Computed values

| crystal | case | method | remark | quadrupole coupling C_Q of ¹⁷O [MHz] |
|---|---|---|---|---|
| amorphous-phase InGaZnO4 | O atom (bonded to 1 In, 1 Ga and 2 Zn; 2.94 Å from the defect) at interstitial H (charge -1; as H on metal; nearest metals In at 2.1 Å, In at 2.1 Å, Zn at 2.7 Å, Ga at 2.7 Å and In at 2.7 Å) | HSE06 on r2SCAN geometries | such values missed their lab check; a learned potential made the glass; usually not the lowest form at this charge; the sign means little, as η is near 1 | -1.55 |